First-principles data

bare W(110), reaction [C6H4N3]H* + Hf(NMe2)4 → [C6H4N3]Hf(NMe2)3* + HNMe2 (Hf(NMe2)4 = tetrakis(dimethylamido)hafnium) at a full inhibitor layer of benzotriazole (bound by benzotriazole → C6H5N3*; 2.0 per nm²), 1.48 nm² cell, gas at 10 Pa by transition-state theory on r2SCAN+rVV10 (remark: not checked against measurements; with estimated vibrations) => activation energy for reaction out of the adsorbed state from the Arrhenius equation at 250 °C 0.10 eV, log10 of the pre-exponential factor for the reaction from the adsorbed state in s⁻¹ at 250 °C 8.5, log10 k$_{fwd}$ (k$_{fwd}$ in s⁻¹, adsorbed reactant) at 250 °C 7.5, log10 of the back-reaction rate constant in s⁻¹ at 250 °C 4.4, −k$_B$ d ln k$_{des}$/d(1/T) of the gaseous product at 250 °C 0.73 eV, log10 of the frequency factor for desorption of the gaseous product in s⁻¹ at 250 °C 18.2
clean (0001) facet of Ru, reaction Ru(tmm)(CO)3 → C7H5O3Ru* + H* (by C-H scission; Ru(tmm)(CO)3 = tricarbonyl(trimethylenemethane)ruthenium) at a full inhibitor layer of butylamine (bound by BuNH2 → C4H10N* + ½ H2; 2.5 per nm²), 1.57 nm² slab cell, gas phase at 10 Pa by transition-state theory on r2SCAN+rVV10 (remark: not checked against measurements; the inhibitors move aside, over an unknown barrier; with estimated vibrations) => activation energy for reaction out of the adsorbed state from the Arrhenius equation at 250 °C 0.19 eV, log10 of the pre-exponential factor for the reaction from the adsorbed state in s⁻¹ at 250 °C 12.5, log10 k$_{fwd}$ (k$_{fwd}$ in s⁻¹, adsorbed reactant) at 250 °C 10.6, log10 of the back-reaction rate constant in s⁻¹ at 250 °C 8.7, log10 of the reactive uptake coefficient at 250 °C -1.9
amorphous Si$_3$N$_4$ film surface with NH$_2$ and NH site densities of 4.3 and 4.3 nm⁻², respectively, reaction Ru(chd)(CO)3 → Ru(chd)(CO)2* + CO (Ru(chd)(CO)3 = tricarbonyl(1,3-cyclohexadiene)ruthenium), 1.16 nm² slab cell, gas phase at 10 Pa by transition-state theory on HSE06-D3(BJ)//r2SCAN+rVV10 (remark: r2SCAN+rVV10 missed its lab check on sticking probabilities; its edge-sharing tetrahedra may be unusually reactive; one patch of a glass that a learned potential made; the slab has a lower form) => activation energy for reaction out of the adsorbed state from the Arrhenius equation at 250 °C 1.68 eV, log10 k$_{fwd}$ (k$_{fwd}$ in s⁻¹, adsorbed reactant) at 250 °C -3.0, log10 of the back-reaction rate constant in s⁻¹ at 250 °C 4.9, log10 of the reactive uptake coefficient at 250 °C -13.2
amorphous Ta$_2$O$_5$ with 4.7 OH/nm², reaction [C2H3O2]H* + HfCl4 → [C2H3O2]HfCl3* + HCl at a full inhibitor layer of acetic acid (bound by AcOH + OH* → C2H3O2* + H2O; 3.9 per nm²), 1.27 nm² slab cell, gas phase at 10 Pa by transition-state theory on optB88-vdW//r2SCAN+rVV10 (remark: not checked against measurements; an unconfirmed saddle; one patch of a glass that a learned potential made; the slab has a lower form; with estimated vibrations) => activation energy for reaction out of the adsorbed state from the Arrhenius equation at 250 °C 1.32 eV, log10 k$_{fwd}$ (k$_{fwd}$ in s⁻¹, adsorbed reactant) at 250 °C 0.4, log10 of the back-reaction rate constant in s⁻¹ at 250 °C 9.2, log10 of the reactive uptake coefficient at 250 °C -0.1
bare TiN(100), reaction HfCl4 → HfCl3* + Cl* at a full inhibitor layer of butanethiol (bound by BuSH → C4H9S* + ½ H2; 5.6 per nm²), 1.78 nm² cell, gas at 10 Pa by transition-state theory on rev-vdW-DF2//r2SCAN+rVV10 (remark: not checked against measurements; from a constrained structure, not a true saddle; the inhibitors move aside, over an unknown barrier; the reference layer relaxed to a lower form; the top may be a constrained point on the way into the layer; with estimated vibrations) => activation energy for reaction out of the adsorbed state from the Arrhenius equation at 250 °C 2.66 eV, log10 k$_{fwd}$ (k$_{fwd}$ in s⁻¹, adsorbed reactant) at 250 °C -14.0, log10 of the reactive uptake coefficient at 250 °C -28.8
amorphous MoO3 with 4.1 OH per nm² (a model of molybdenum's native oxide), reaction [C2H3O2]* + Hf(NMe2)4 → NMe2* + [C2H3O2]Hf(NMe2)3* (Hf(NMe2)4 = tetrakis(dimethylamido)hafnium) at a full inhibitor layer of acetic acid (bound by AcOH + OH* → C2H3O2* + H2O; 4.1 per nm²), 1.46 nm² cell, gas at 10 Pa by transition-state theory on optB88-vdW//r2SCAN+rVV10 (remark: not checked against measurements; a lower path may exist; from a constrained structure, not a true saddle; includes a rearrangement of the surface; one patch of a glass that a learned potential made; the reference layer relaxed to a lower form; with estimated vibrations) => activation energy for reaction out of the adsorbed state from the Arrhenius equation at 250 °C 0.24 eV, log10 k$_{fwd}$ (k$_{fwd}$ in s⁻¹, adsorbed reactant) at 250 °C 10.3
amorphous SiO$_2$ with 4.1 OH/nm², reaction O-H* + HfCl4 → O-HfCl3* + HCl at a full inhibitor layer of pivalic acid (bound by tBuCOOH + OH* → C5H9O2* + H2O; 2.8 per nm²), less one molecule per cell,, 1.45 nm² slab cell, gas phase at 10 Pa by transition-state theory on r2SCAN+rVV10 (remark: not checked against measurements; one patch of a glass that a learned potential made; the slab has a lower form; with estimated vibrations) => activation energy for reaction out of the adsorbed state from the Arrhenius equation at 250 °C 0.53 eV, log10 of the pre-exponential factor for the reaction from the adsorbed state in s⁻¹ at 250 °C 13.1, log10 k$_{fwd}$ (k$_{fwd}$ in s⁻¹, adsorbed reactant) at 250 °C 8.0, log10 of the back-reaction rate constant in s⁻¹ at 250 °C 10.1, −k$_B$ d ln k$_{des}$/d(1/T) of the gaseous product at 250 °C 0.38 eV, log10 of the frequency factor for desorption of the gaseous product in s⁻¹ at 250 °C 15.6
clean (110) facet of Mo, reaction Ru(EtCp)2 → C14H17Ru* + H* (by C-H scission; Ru(EtCp)2 = bis(ethylcyclopentadienyl)ruthenium) at a full inhibitor layer of pyridine (bound by pyridine → C5H4N* + ½ H2; 4.6 per nm²), less one molecule per cell,, 1.54 nm² slab cell, gas phase at 10 Pa by transition-state theory on optB88-vdW//r2SCAN+rVV10 (remark: not checked against measurements; the inhibitors move aside, over an unknown barrier; with estimated vibrations) => activation energy for reaction out of the adsorbed state from the Arrhenius equation at 250 °C 0.83 eV, log10 k$_{fwd}$ (k$_{fwd}$ in s⁻¹, adsorbed reactant) at 250 °C 4.9, log10 of the back-reaction rate constant in s⁻¹ at 250 °C 4.8, log10 of the reactive uptake coefficient at 250 °C -3.8
amorphous HfO$_2$ with 6.7 OH/nm², reaction MoCl5 → MoCl4* + Cl*, 1.19 nm² slab cell, gas phase at 10 Pa by transition-state theory on r2SCAN+rVV10 (remark: this method missed its lab check on sticking probabilities; includes a rearrangement of the surface; one patch of a glass that a learned potential made; other bonds change too) => activation energy for reaction out of the adsorbed state from the Arrhenius equation at 250 °C 0.35 eV, log10 of the pre-exponential factor for the reaction from the adsorbed state in s⁻¹ at 250 °C 12.0, log10 k$_{fwd}$ (k$_{fwd}$ in s⁻¹, adsorbed reactant) at 250 °C 8.6
amorphous Al$_2$O$_3$ with 7.2 OH/nm², reaction O-H* + MoCl5 → O-MoCl4* + HCl at a full inhibitor layer of ethanethiol (bound by EtSH + OH* → C2H5S* + H2O; 4.5 per nm²), less one molecule per cell,, 1.11 nm² slab cell, gas phase at 10 Pa by transition-state theory on rev-vdW-DF2//r2SCAN+rVV10 (remark: not checked against measurements; one patch of a glass that a learned potential made; the slab has a lower form; with estimated vibrations) => activation energy for reaction out of the adsorbed state from the Arrhenius equation at 400 °C 0.76 eV, log10 k$_{fwd}$ (k$_{fwd}$ in s⁻¹, adsorbed reactant) at 400 °C 7.5, log10 of the back-reaction rate constant in s⁻¹ at 400 °C 9.1, log10 of the reactive uptake coefficient at 400 °C -1.6
AlN(0001) with 75% of the surface Al atoms bearing NH$_2$ and 25% bearing NH$_3$, reaction N-H* + HfI4 → N-HfI3* + HI, 1.00 nm² slab cell, gas phase at 10 Pa by transition-state theory on HSE06-D3(BJ)//r2SCAN+rVV10 (remark: r2SCAN+rVV10 missed its lab check on sticking probabilities; the polar slab has an unscreened field) => activation energy for reaction out of the adsorbed state from the Arrhenius equation at 250 °C 0.43 eV, log10 k$_{fwd}$ (k$_{fwd}$ in s⁻¹, adsorbed reactant) at 250 °C 8.6, log10 of the reactive uptake coefficient at 250 °C 0.0
Si(100)-(2×1):H with one H per dimer atom, reaction Si-H* + RuCp2 → Si-Ru(C5H5)* + CpH (RuCp2 = bis(cyclopentadienyl)ruthenium), 1.18 nm² slab cell, gas phase at 10 Pa by transition-state theory on rev-vdW-DF2//r2SCAN+rVV10 (remark: this method missed its lab check on sticking probabilities) => activation energy for reaction out of the adsorbed state from the Arrhenius equation at 250 °C 1.70 eV, log10 k$_{fwd}$ (k$_{fwd}$ in s⁻¹, adsorbed reactant) at 250 °C -3.5, log10 of the back-reaction rate constant in s⁻¹ at 250 °C 12.5, log10 of the reactive uptake coefficient at 250 °C -15.8
hydroxylated monoclinic ZrO$_2$($\bar{1}$11) facet bearing 4.5 bridging OH groups per square nanometer, reaction O-H* + Ru(EtCp)2 → O-Ru(EtCp)* + EtCpH (Ru(EtCp)2 = bis(ethylcyclopentadienyl)ruthenium) at a full inhibitor layer of 3-hexyne (bound by hexyne + H* → C6H11*; 3.0 per nm²), 1.33 nm² slab cell, gas phase at 10 Pa by transition-state theory on r2SCAN+rVV10 (remark: not checked against measurements; from a constrained structure, not a true saddle; with estimated vibrations) => activation energy for reaction out of the adsorbed state from the Arrhenius equation at 250 °C 5.60 eV, log10 of the pre-exponential factor for the reaction from the adsorbed state in s⁻¹ at 250 °C 12.5, log10 k$_{fwd}$ (k$_{fwd}$ in s⁻¹, adsorbed reactant) at 250 °C -41.4, log10 of the reactive uptake coefficient at 250 °C -54.2
clean (0001) facet of Co, reaction [C2H5O]* + MoO2Cl2 → Cl* + [C2H5O]MoO2Cl at a full inhibitor layer of ethanol (bound by EtOH → C2H5O* + ½ H2; 5.4 per nm²), 1.47 nm² slab cell, gas phase at 10 Pa by transition-state theory on optB88-vdW//r2SCAN+rVV10 (remark: not checked against measurements; from a constrained structure, not a true saddle; the adsorbed precursor is ionized, so this holds only at about one per cell; the top may be a constrained point on the way into the layer; with estimated vibrations) => activation energy for reaction out of the adsorbed state from the Arrhenius equation at 400 °C 0.60 eV, log10 k$_{fwd}$ (k$_{fwd}$ in s⁻¹, adsorbed reactant) at 400 °C 8.3
clean (100) facet of Cu, reaction HfCl4 → HfCl3* + Cl*, 1.01 nm² slab cell, gas phase at 10 Pa by transition-state theory on optB88-vdW//r2SCAN+rVV10 (remark: r2SCAN+rVV10 missed its lab check on sticking probabilities) => activation energy for reaction out of the adsorbed state from the Arrhenius equation at 250 °C 0.31 eV, log10 k$_{fwd}$ (k$_{fwd}$ in s⁻¹, adsorbed reactant) at 250 °C 10.5, log10 of the back-reaction rate constant in s⁻¹ at 250 °C 11.4, log10 of the forward rate per site in s⁻¹ at 250 °C, ignoring the reverse reaction 4.1